At the BEEF-vdW on rev-vdW-DF2 geometries level, an ordered monolayer of the phosphonic acid C2H7O3P (R-PO(OH)2 → RPO3H* + ½ H2, R = ethyl) on clean W(110) (areal density 4.72 nm⁻², 1-molecule supercell) (remark: this kind of calculation missed its lab check; such changes were mostly too negative) shows a change in work function after coating (Δφ) of -3.01 eV. According to r2SCAN+rVV10, the reaction B-C + H2O → B-OH + H-C of one molecule with one B-C bond in SiBCN glass (H atomic fraction 8%, model stoichiometry Si₂₈B₂₄N₅₄C₈H₁₀) (at one 1.64 Å bond picked for a low transition state and for a low product, with the attacked B bonded to 1 N and 2 C, and the leaving C to 2 B and 2 Si at angles of 91°, 117° and 121° to the bond, in the product) (remark: the glass is a bond-switching model; the molecule splits at another bond first) has a partial charge of the attacked boron from Bader analysis of 2.14 e, a net Bader charge on the departing C of -2.04 e, a Bader charge on the O atom of the molecule of -1.47 e and a transferred-H Bader charge of 0.02 e.